Computed values

Q: What does r2SCAN meta-GGA give for an ordered Ga$_{0.75}$Al$_{0.25}$As$_{0.5}$P$_{0.5}$(010) slab (Cm) (7.9 Å thick)?
A: The mean NN distance is 2.359 Å, the slab thickness between the outermost nuclei is 6.478 Å and the minimum interatomic distance is 2.319 Å.